Simulation summary

one H2O molecule on free-standing monolayer h-BN with a triangular nine-atom hole (six B and three N) whose 9 rim atoms each carry one H, at the top of the permeation barrier; r2SCAN+rVV10 (remark: the top lies outside the opening, and another way may avoid it); imaginary vibrational frequency along the pathway with the membrane atoms frozen 149 cm-1
single krypton atom on a pristine suspended graphene membrane, at the top of the permeation barrier; r2SCAN+rVV10 (remark: bonds of the sheet break open; within the noise); imaginary vibrational frequency along the pathway with the membrane atoms frozen 76 cm-1
single argon atom on a pristine suspended graphene membrane, at the top of the permeation barrier; r2SCAN+rVV10 (remark: bonds of the sheet break open; within the noise); imaginary vibrational frequency along the pathway with the membrane atoms frozen 89 cm-1